Computed values

Calculations on an In atom (bonded to 5 O; 3.95 Å from the defect) at an O vacancy (charge +2; the missing O was bonded to 2 In and 2 Ga; nearest metals In at 2.0 Å, Ga at 2.3 Å, Ga at 2.4 Å, In at 2.5 Å and In at 3.5 Å) in amorphous In-Ga oxide (In:Ga = 1:2) with HSE06 on r²SCAN geometries (remark: such values missed their lab check, which had only other elements; a learned potential made the glass) yield a quadrupole coupling constant C_Q of ¹¹⁵In of 267 MHz. Calculations on an In atom (bonded to 6 O; to 5 O without the defect; 3.45 Å from the defect) at an O vacancy with one H 2.8 Å away (charge -1; as H on metal; the missing O was bonded to 2 In and 2 Ga; the metals nearest to the vacant site are In at 1.8 Å, Ga at 1.9 Å, In at 2.2 Å, Ga at 2.5 Å and Ga at 3.6 Å) in amorphous In-Ga oxide (In:Ga = 2:1) with r2SCAN (remark: such values missed their lab check, which had only other elements; a learned potential made the glass; metals trap two of the electrons, and in HSE06 such forms are almost never as stable as charge +1; includes a lasting rearrangement of the glass) yield a quadrupole coupling constant C_Q of ¹¹⁵In of -206 MHz and an asymmetry η_Q of the quadrupole coupling tensor of 0.78. With LAK on r²SCAN geometries, we obtain for an In atom (bonded to 6 O; 3.96 Å from the defect) at an O vacancy holding one H (charge +1; as H on metal; the missing O was bonded to 3 In and 1 Ga; nearest metals In at 2.1 Å, Ga at 2.2 Å, In at 2.2 Å, In at 2.5 Å and In at 3.4 Å) in amorphous indium gallium oxide with an atomic In:Ga ratio of 3:1 (remark: such values missed their lab check, which had only other elements; a learned potential made the glass) a quadrupole coupling constant C_Q of ¹¹⁵In of -246 MHz. Calculations on an In atom (bonded to 5 O; to 7 O without the defect; 2.49 Å from the defect) at an O vacancy with one H 3.4 Å away (charge -1; as H on metal; the missing O was bonded to 3 In and 1 Zn; the metals nearest to the vacant site are In at 1.7 Å, In at 2.0 Å, In at 2.4 Å, In at 2.5 Å and Zn at 3.7 Å) in amorphous In-Zn oxide (In:Zn = 5:1) with HSE06 on r²SCAN geometries (remark: such values missed their lab check, which had only other elements; a learned potential made the glass; the structure isn't a minimum in HSE06; it may ionize in a larger cell; metals trap two of the electrons, and in HSE06 such forms are almost never as stable as charge +1) yield a quadrupole coupling constant C_Q of ¹¹⁵In of -240 MHz. With HSE06 on r²SCAN geometries, we obtain for an In atom (bonded to 5 O; 3.09 Å from the defect) at an O vacancy holding one H (charge +1; as H on metal; the missing O was bonded to 3 In and 1 Zn; nearest metals In at 1.9 Å, In at 2.3 Å, In at 2.3 Å, Zn at 2.7 Å and In at 3.3 Å) in amorphous indium zinc oxide with an atomic In:Zn ratio of 2:1 (remark: such values missed their lab check, which had only other elements; a learned potential made the glass) a quadrupole coupling constant C_Q of ¹¹⁵In of 176 MHz. With r2SCAN, we obtain for an In atom (bonded to 5 O; 3.29 Å from the defect) at an O vacancy holding one H (charge +1; as H on metal; the missing O was bonded to 2 In, 1 Ga and 1 Zn; nearest metals Zn at 2.0 Å, In at 2.2 Å, In at 2.3 Å, Ga at 2.5 Å and In at 3.3 Å) in amorphous 1:2:1 indium-gallium-zinc oxide (remark: such values missed their lab check, which had only other elements; a learned potential made the glass) a quadrupole coupling constant C_Q of ¹¹⁵In of -107 MHz and an asymmetry η_Q of the quadrupole coupling tensor of 0.43. Calculations on an In atom (bonded to 6 O; 3.44 Å from the defect) at interstitial H (charge -1; as H on metal; nearest metals In at 1.9 Å, In at 2.0 Å, Zn at 2.7 Å, Ga at 2.9 Å and In at 3.4 Å) in amorphous 3:1:1 indium-gallium-zinc oxide with LAK on r²SCAN geometries (remark: such values missed their lab check, which had only other elements; a learned potential made the glass; usually not the lowest form at this charge) yield a quadrupole coupling constant C_Q of ¹¹⁵In of -214 MHz. Calculations on an In atom (with a share of the trapped electrons; neighbours O at 2.19, 2.32, 2.33 and 2.62 Å; nearest metal In at 2.94 Å; 1.34 Å from the defect) at an O vacancy (charge 0; the missing O was bonded to 2 In and 1 Ga; nearest metals In at 1.3 Å, In at 1.9 Å, Ga at 2.6 Å, Zn at 3.1 Å and In at 3.9 Å) in amorphous In-Ga-Zn oxide (In:Ga:Zn = 4:1:1) with r2SCAN (remark: such values missed their lab check, which had only other elements; a learned potential made the glass; the sign means little, as η is near 1) yield a quadrupole coupling constant C_Q of ¹¹⁵In of -360 MHz and an asymmetry η_Q of the quadrupole coupling tensor of 0.94. Calculations on an In atom (bonded to 5 O; 3.88 Å from the defect) at an O vacancy with one H 4.1 Å away (charge -1; as H on metal; the missing O was bonded to 1 In and 3 Zn; the metals nearest to the vacant site are In at 1.4 Å, Zn at 1.8 Å, Zn at 2.1 Å, Zn at 2.7 Å and Zn at 3.3 Å) in amorphous indium zinc oxide with an atomic In:Zn ratio of 1:3 with HSE06 on r²SCAN geometries (remark: such values missed their lab check, which had only other elements; a learned potential made the glass; it may ionize in a larger cell; metals trap two of the electrons, and in HSE06 such forms are almost never as stable as charge +1) yield a quadrupole coupling constant C_Q of ¹¹⁵In of -232 MHz. Calculations on an In atom (bonded to 6 O at 2.10 to 2.28 Å) in amorphous indium zinc oxide with an atomic In:Zn ratio of 1:1 (non-defective cell, melt-quench realization 6) with LAK on r²SCAN geometries (remark: such values missed their lab check, which had only other elements; a learned potential made the glass) yield a quadrupole coupling constant C_Q of ¹¹⁵In of 143 MHz. With r2SCAN, we obtain for an In atom (bonded to 6 O; 3.96 Å from the defect) at interstitial H (charge -1; as H on metal; nearest metals Zn at 1.7 Å, In at 1.9 Å, In at 2.2 Å, In at 2.8 Å and In at 3.2 Å) in amorphous 3:1:2 indium-gallium-zinc oxide (remark: such values missed their lab check, which had only other elements; a learned potential made the glass; usually not the lowest form at this charge; the sign means little, as η is near 1) a quadrupole coupling constant C_Q of ¹¹⁵In of 131 MHz and an asymmetry η_Q of the quadrupole coupling tensor of 0.92. Calculations on an In atom (bonded to 4 O; to 5 O without the defect; 2.30 Å from the defect) at an O vacancy (charge +2; the missing O was bonded to 2 In and 1 Ga; nearest metals In at 2.3 Å, In at 2.4 Å, Ga at 3.3 Å, In at 3.4 Å and In at 3.6 Å) in amorphous In-Ga oxide (In:Ga = 1:1) with LAK on r²SCAN geometries (remark: such values missed their lab check, which had only other elements; a learned potential made the glass) yield a quadrupole coupling constant C_Q of ¹¹⁵In of 291 MHz. Calculations on an In atom (bonded to 6 O; 3.53 Å from the defect) at interstitial H (charge -1; as H on metal; nearest metals Zn at 1.6 Å, In at 1.9 Å, Zn at 2.5 Å, Ga at 3.5 Å and Ga at 3.5 Å) in amorphous InGaZnO4 with r2SCAN (remark: such values missed their lab check, which had only other elements; a learned potential made the glass; usually not the lowest form at this charge) yield a quadrupole coupling constant C_Q of ¹¹⁵In of 228 MHz and an asymmetry η_Q of the quadrupole coupling tensor of 0.86. With r2SCAN, we obtain for an In atom (bonded to 5 O; 3.93 Å from the defect) at interstitial H (charge -1; as a hydroxyl; nearest metals Ga at 2.4 Å, Ga at 2.5 Å, In at 2.6 Å, Ga at 2.8 Å and In at 3.2 Å) in amorphous 2:3:1 indium-gallium-zinc oxide (remark: such values missed their lab check, which had only other elements; a learned potential made the glass; the structure isn't a minimum in HSE06; metals trap two of the electrons, and in HSE06 such forms are almost never as stable as charge +1) a quadrupole coupling constant C_Q of ¹¹⁵In of -211 MHz and an asymmetry η_Q of the quadrupole coupling tensor of 0.63. Calculations on an In atom (bonded to 6 O at 2.15 to 2.30 Å) in amorphous In2O3 (defect-free, quenched sample 5) with LAK on r²SCAN geometries (remark: such values missed their lab check, which had only other elements; a learned potential made the glass) yield a quadrupole coupling constant C_Q of ¹¹⁵In of -88 MHz. Calculations on an In atom (bonded to 5 O; 3.37 Å from the defect) at interstitial H (charge -1; as H on metal; nearest metals Zn at 1.7 Å, Zn at 1.8 Å, Zn at 2.9 Å, Zn at 2.9 Å and In at 3.1 Å) in amorphous 5:1:6 indium-gallium-zinc oxide with LAK on r²SCAN geometries (remark: such values missed their lab check, which had only other elements; a learned potential made the glass; usually not the lowest form at this charge; the sign means little, as η is near 1) yield a quadrupole coupling constant C_Q of ¹¹⁵In of 188 MHz. Calculations on an In atom (bonded to 5 O; 3.25 Å from the defect) at interstitial H (charge -1; as H on metal; nearest metals Zn at 1.7 Å, Zn at 1.8 Å, Ga at 3.1 Å, Zn at 3.1 Å and Ga at 3.2 Å) in amorphous 3:2:1 indium-gallium-zinc oxide with HSE06 on r²SCAN geometries (remark: such values missed their lab check, which had only other elements; a learned potential made the glass; usually not the lowest form at this charge; the sign means little, as η is near 1) yield a quadrupole coupling constant C_Q of ¹¹⁵In of 161 MHz. Calculations on an In atom (bonded to 6 O at 2.03 to 2.47 Å) in amorphous In-Ga-Zn oxide (In:Ga:Zn = 5:1:3) (defect-free, quenched sample 6) with r²SCAN with semicore states (remark: such values missed their lab check, which had only other elements; a learned potential made the glass) yield a quadrupole coupling constant C_Q of ¹¹⁵In of -272 MHz. With r2SCAN, we obtain for an In atom (bonded to 5 O; 3.08 Å from the defect) at an O vacancy holding two H (charge 0; as two H on metals; the missing O was bonded to 4 Zn; nearest metals Zn at 1.7 Å, Zn at 2.0 Å, Zn at 2.1 Å, Zn at 2.6 Å and In at 3.1 Å) in amorphous indium zinc oxide with an atomic In:Zn ratio of 1:5 (remark: such values missed their lab check, which had only other elements; a learned potential made the glass) a quadrupole coupling constant C_Q of ¹¹⁵In of -188 MHz and an asymmetry η_Q of the quadrupole coupling tensor of 0.76. With HSE06 on r²SCAN geometries, we obtain for an In atom (with a share of the trapped electrons; neighbours O at 2.16, 2.25, 2.28 and 2.31 Å; nearest metal Zn at 3.08 Å; 3.91 Å from the defect) at interstitial H (charge -1; as a hydroxyl; nearest metals In at 2.6 Å, In at 2.7 Å, Ga at 2.7 Å, In at 2.8 Å and In at 3.0 Å) in amorphous In-Ga-Zn oxide (In:Ga:Zn = 2:1:2) (remark: such values missed their lab check, which had only other elements; a learned potential made the glass; it may ionize in a larger cell; metals trap two of the electrons, and in HSE06 such forms are almost never as stable as charge +1; includes a lasting rearrangement of the glass) a quadrupole coupling constant C_Q of ¹¹⁵In of 213 MHz and an asymmetry η_Q of the quadrupole coupling tensor of 0.55. With LAK on r²SCAN geometries, we obtain for an In atom (bonded to 5 O; 3.57 Å from the defect) at an O vacancy with one H 2.2 Å away (charge -1; as H on metal; the missing O was bonded to 1 Ga and 2 Zn; the metals nearest to the vacant site are In at 1.6 Å, In at 1.8 Å, Ga at 2.5 Å, Zn at 2.6 Å and Zn at 3.2 Å) in amorphous 2:1:3 indium-gallium-zinc oxide (remark: such values missed their lab check, which had only other elements; a learned potential made the glass; the structure isn't a minimum in HSE06; metals trap two of the electrons, and in HSE06 such forms are almost never as stable as charge +1; includes a lasting rearrangement of the glass) a quadrupole coupling constant C_Q of ¹¹⁵In of -261 MHz.